At the r2SCAN level, a neutral missing silicon atom (3-fold site) in Sc3Si5 (space group P31m) (24-atom simulation cell) shows a DOS within ~0.4 eV of E_F of 0.364 states/eV per atom.
Measurements on undoped TiZn2O4 (cubic inverse spinel, Fd-3m) find an optical gap of 3.56 eV (direct Tauc plot, phase assigned within multiphase powder, diffuse reflectance Tauc plot). At the HSE06 level, substitutional germanium on the zinc site (6-fold site) in TiZn2O4 (space group P4322) (site fraction 1/8) shows a calculated largest spacing between adjacent energy levels near the Fermi level of 1.694 eV and a calculated HOMO-LUMO gap of 1.502 eV.
At the PET-MAD-S 1.6 (machine-learned potential) level, substitutional phosphorus on the selenium site in a sheet of Sn2Te2Se (site fraction 1/7) shows a substitutional energy of 0.90 eV.
According to r2SCAN, the (10-10) surface of Zr3RhPd2Al3 (space group P-62m) (18.5 Å film) has an average nearest-neighbor distance of 2.640 Å, a height difference between the highest and lowest nuclei in the film of 16.79 Å and a shortest interatomic distance of 2.525 Å.